Task: estimate the HSE06 + spin-orbit coupling result for electrons as charge carriers in wurtsalt ZnZrN2.
Answer: Seebeck coefficient at 600 K (doping 1e+18 per cm³) -806 μV/K, Seebeck coefficient at 600 K (doping 1e+19 per cm³) -608 μV/K, Seebeck coefficient at 600 K (doping 1e+20 per cm³) -409 μV/K and Seebeck coefficient at 600 K (doping 1e+21 per cm³) -211 μV/K

Task: estimate the r²SCAN + spin-orbit coupling result for electrons as charge carriers in RbH2PO4·H2O (P2_1/c).
Answer: Seebeck coefficient at 600 K (doping 1e+18 per cm³) -495 μV/K, Seebeck coefficient at 600 K (doping 1e+19 per cm³) -300 μV/K and Seebeck coefficient at 600 K (doping 1e+20 per cm³) -125 μV/K

Q: What does HSE06 + spin-orbit coupling give for electrons as charge carriers in RbBe2(BO3)F2 (R-3c)?
A: The Seebeck coefficient at 600 K (doping 1e+18 per cm³) is -507 μV/K, the Seebeck coefficient at 600 K (doping 1e+19 per cm³) is -312 μV/K and the Seebeck coefficient at 600 K (doping 1e+20 per cm³) is -137 μV/K.

Q: What does r²SCAN + spin-orbit coupling give for electrons as charge carriers in monoclinic Pt3Si (remark: The undoped crystal's own electrons and holes change the coefficient by 10 μV/K or more up to 10²¹ per cm³ at 300 K, up to 10²¹ at 600 K and up to 10²¹ at 900 K, and the second set's often at heavier doping and lower temperature too. Those values, of which some even have their sign reversed, hang on the overlap, and on giving electrons and holes the same relaxation time)?
A: The Seebeck coefficient at 600 K (doping 1e+18 per cm³) is 13 μV/K, the Seebeck coefficient at 600 K (doping 1e+19 per cm³) is 12 μV/K, the Seebeck coefficient at 600 K (doping 1e+20 per cm³) is 8 μV/K and the Seebeck coefficient at 600 K (doping 1e+21 per cm³) is -30 μV/K.

Q: What does r²SCAN + spin-orbit coupling give for electrons as charge carriers in Ba2Ca2P2S (I4/mmm) (remark: The undoped crystal's own electrons and holes change the coefficient by 10 μV/K or more up to 10¹⁸ per cm³ at 900 K, and the second set's often at heavier doping and lower temperature too. Those values hang on the gap, and on giving electrons and holes the same relaxation time. r2SCAN usually makes a gap too narrow. HSE06 gives these bands a gap of 1.13 eV)?
A: The Seebeck coefficient at 600 K (doping 1e+18 per cm³) is -485 μV/K, the Seebeck coefficient at 600 K (doping 1e+19 per cm³) is -292 μV/K and the Seebeck coefficient at 600 K (doping 1e+20 per cm³) is -126 μV/K.

Q: What does HSE06 + spin-orbit coupling give for electrons in AgBiF4 (P4/mmm)?
A: The Seebeck coefficient at 600 K (doping 1e+18 per cm³) is -515 μV/K, the Seebeck coefficient at 600 K (doping 1e+19 per cm³) is -319 μV/K and the Seebeck coefficient at 600 K (doping 1e+20 per cm³) is -140 μV/K.

Task: estimate the HSE06 + spin-orbit coupling result for hole-type charge carriers in Ga2TaSbO8 (Cmmm).
Answer: Seebeck coefficient at 600 K (doping 1e+18 per cm³) 647 μV/K, Seebeck coefficient at 600 K (doping 1e+19 per cm³) 449 μV/K, Seebeck coefficient at 600 K (doping 1e+20 per cm³) 256 μV/K and Seebeck coefficient at 600 K (doping 1e+21 per cm³) 105 μV/K

Task: estimate the r²SCAN + spin-orbit coupling result for hole-type charge carriers in alpha-Ca2P2O7 (remark: The holes are so heavy that they may hop rather than move in bands, which the calculation assumes).
Answer: Seebeck coefficient at 600 K (doping 1e+18 per cm³) 808 μV/K, Seebeck coefficient at 600 K (doping 1e+19 per cm³) 610 μV/K, Seebeck coefficient at 600 K (doping 1e+20 per cm³) 412 μV/K and Seebeck coefficient at 600 K (doping 1e+21 per cm³) 212 μV/K

Task: estimate the r²SCAN + spin-orbit coupling result for hole-type charge carriers in LiBF4 (P3_121) (remark: The holes are so heavy that they may hop rather than move in bands, which the calculation assumes).
Answer: Seebeck coefficient at 600 K (doping 1e+18 per cm³) 947 μV/K, Seebeck coefficient at 600 K (doping 1e+19 per cm³) 749 μV/K, Seebeck coefficient at 600 K (doping 1e+20 per cm³) 550 μV/K and Seebeck coefficient at 600 K (doping 1e+21 per cm³) 352 μV/K

Task: estimate the r²SCAN + spin-orbit coupling result for electrons as charge carriers in BaCuSb (P6_3/mmc) (remark: The undoped crystal's own electrons and holes change the coefficient by 10 μV/K or more up to 10²⁰ per cm³ at 300 K, up to 10²⁰ at 600 K and up to 10²¹ at 900 K, and the second set's often at heavier doping and lower temperature too. Those values, of which some even have their sign reversed, hang on the overlap, and on giving electrons and holes the same relaxation time. r2SCAN can close a real gap. HSE06 gives these bands no gap).
Answer: Seebeck coefficient at 600 K (doping 1e+18 per cm³) -6 μV/K, Seebeck coefficient at 600 K (doping 1e+19 per cm³) -10 μV/K, Seebeck coefficient at 600 K (doping 1e+20 per cm³) -42 μV/K and Seebeck coefficient at 600 K (doping 1e+21 per cm³) -81 μV/K

Q: What does r²SCAN + spin-orbit coupling give for hole-type charge carriers in BaCu2O2 (I4_1/amd)?
A: The Seebeck coefficient at 600 K (doping 1e+18 per cm³) is 686 μV/K, the Seebeck coefficient at 600 K (doping 1e+19 per cm³) is 488 μV/K, the Seebeck coefficient at 600 K (doping 1e+20 per cm³) is 296 μV/K and the Seebeck coefficient at 600 K (doping 1e+21 per cm³) is 138 μV/K.

Q: What does r²SCAN + spin-orbit coupling give for hole-type charge carriers in Ba(AsF6)2 (P1) (remark: The holes are so heavy that they may hop rather than move in bands, which the calculation assumes)?
A: The Seebeck coefficient at 600 K (doping 1e+18 per cm³) is 868 μV/K, the Seebeck coefficient at 600 K (doping 1e+19 per cm³) is 670 μV/K, the Seebeck coefficient at 600 K (doping 1e+20 per cm³) is 471 μV/K and the Seebeck coefficient at 600 K (doping 1e+21 per cm³) is 272 μV/K.

Task: estimate the HSE06 + spin-orbit coupling result for hole-type charge carriers in Ba2GeO4 (P2_1/c).
Answer: Seebeck coefficient at 600 K (doping 1e+18 per cm³) 766 μV/K, Seebeck coefficient at 600 K (doping 1e+19 per cm³) 568 μV/K, Seebeck coefficient at 600 K (doping 1e+20 per cm³) 370 μV/K and Seebeck coefficient at 600 K (doping 1e+21 per cm³) 181 μV/K

Q: What does HSE06 + spin-orbit coupling give for electrons as charge carriers in Bi2Sn2Se5 (P-3m1)?
A: The Seebeck coefficient at 600 K (doping 1e+18 per cm³) is 95 μV/K, the Seebeck coefficient at 600 K (doping 1e+19 per cm³) is -23 μV/K and the Seebeck coefficient at 600 K (doping 1e+20 per cm³) is -114 μV/K.

Q: What does r²SCAN + spin-orbit coupling give for hole-type charge carriers in Zr2Ni2InBi (I-42d) (remark: The undoped crystal's own electrons and holes change the coefficient by 10 μV/K or more up to 10¹⁹ per cm³ at 600 K and up to 10²⁰ at 900 K, and the second set's often at heavier doping and lower temperature too. Those values, of which some even have their sign reversed, hang on the gap, and on giving electrons and holes the same relaxation time. HSE06 gives these bands a gap of 0.50 eV)?
A: The Seebeck coefficient at 600 K (doping 1e+18 per cm³) is -2 μV/K, the Seebeck coefficient at 600 K (doping 1e+19 per cm³) is 468 μV/K, the Seebeck coefficient at 600 K (doping 1e+20 per cm³) is 328 μV/K and the Seebeck coefficient at 600 K (doping 1e+21 per cm³) is 143 μV/K.

Q: What does HSE06 + spin-orbit coupling give for holes in InNbO4 (C2/m)?
A: The Seebeck coefficient at 600 K (doping 1e+18 per cm³) is 773 μV/K, the Seebeck coefficient at 600 K (doping 1e+19 per cm³) is 574 μV/K, the Seebeck coefficient at 600 K (doping 1e+20 per cm³) is 377 μV/K and the Seebeck coefficient at 600 K (doping 1e+21 per cm³) is 186 μV/K.

Task: estimate the r²SCAN + spin-orbit coupling result for holes in CsPbF3 (R3c).
Answer: Seebeck coefficient at 600 K (doping 1e+18 per cm³) 544 μV/K, Seebeck coefficient at 600 K (doping 1e+19 per cm³) 348 μV/K, Seebeck coefficient at 600 K (doping 1e+20 per cm³) 164 μV/K and Seebeck coefficient at 600 K (doping 1e+21 per cm³) 59 μV/K

Q: What does r²SCAN + spin-orbit coupling give for electrons in CaRu2As2 (I4/mmm) (remark: The undoped crystal's own electrons and holes change the coefficient by 10 μV/K or more up to 10²¹ per cm³ at 300 K, up to 10²¹ at 600 K and up to 10²¹ at 900 K, and the second set's often at heavier doping and lower temperature too. Those values hang on the overlap, and on giving electrons and holes the same relaxation time. r2SCAN can close a real gap. HSE06 gives these bands no gap)?
A: The Seebeck coefficient at 600 K (doping 1e+18 per cm³) is -3 μV/K, the Seebeck coefficient at 600 K (doping 1e+19 per cm³) is -3 μV/K, the Seebeck coefficient at 600 K (doping 1e+20 per cm³) is -3 μV/K and the Seebeck coefficient at 600 K (doping 1e+21 per cm³) is -2 μV/K.

Task: estimate the r²SCAN + spin-orbit coupling result for hole-type charge carriers in Cd2P3Cl (C2/c).
Answer: Seebeck coefficient at 600 K (doping 1e+18 per cm³) 589 μV/K, Seebeck coefficient at 600 K (doping 1e+19 per cm³) 392 μV/K, Seebeck coefficient at 600 K (doping 1e+20 per cm³) 209 μV/K and Seebeck coefficient at 600 K (doping 1e+21 per cm³) 84 μV/K

Task: estimate the HSE06 + spin-orbit coupling result for electrons in Mg4Te3S (Pmn21).
Answer: Seebeck coefficient at 600 K (doping 1e+18 per cm³) -384 μV/K, Seebeck coefficient at 600 K (doping 1e+19 per cm³) -197 μV/K and Seebeck coefficient at 600 K (doping 1e+20 per cm³) -65 μV/K

Task: estimate the HSE06 + spin-orbit coupling result for electrons as charge carriers in AgAlTeSe (Cc).
Answer: Seebeck coefficient at 600 K (doping 1e+18 per cm³) -345 μV/K, Seebeck coefficient at 600 K (doping 1e+19 per cm³) -163 μV/K and Seebeck coefficient at 600 K (doping 1e+20 per cm³) -50 μV/K

Task: estimate the HSE06 + spin-orbit coupling result for electrons in BaSn3Te4 (Cmmm).
Answer: Seebeck coefficient at 600 K (doping 1e+18 per cm³) -368 μV/K, Seebeck coefficient at 600 K (doping 1e+19 per cm³) -212 μV/K and Seebeck coefficient at 600 K (doping 1e+20 per cm³) -122 μV/K

Task: estimate the r²SCAN + spin-orbit coupling result for hole-type charge carriers in Zn2Ge2As3P (C2) (remark: The undoped crystal's own electrons and holes change the coefficient by 10 μV/K or more up to 10¹⁸ per cm³ at 900 K, and the second set's often at heavier doping and lower temperature too. Those values hang on the gap, and on giving electrons and holes the same relaxation time. r2SCAN usually makes a gap too narrow. HSE06 gives these bands a gap of 1.30 eV).
Answer: Seebeck coefficient at 600 K (doping 1e+18 per cm³) 553 μV/K, Seebeck coefficient at 600 K (doping 1e+19 per cm³) 360 μV/K, Seebeck coefficient at 600 K (doping 1e+20 per cm³) 190 μV/K and Seebeck coefficient at 600 K (doping 1e+21 per cm³) 77 μV/K

Task: estimate the HSE06 + spin-orbit coupling result for holes in Ca3PN (Pm-3m).
Answer: Seebeck coefficient at 600 K (doping 1e+18 per cm³) 559 μV/K, Seebeck coefficient at 600 K (doping 1e+19 per cm³) 363 μV/K, Seebeck coefficient at 600 K (doping 1e+20 per cm³) 180 μV/K and Seebeck coefficient at 600 K (doping 1e+21 per cm³) 59 μV/K